Calculated properties

- tetragonal Au3Zn in P4/mmm: HISS lowest zone-centre optic mode frequency (negative when imaginary) 66.35 1/cm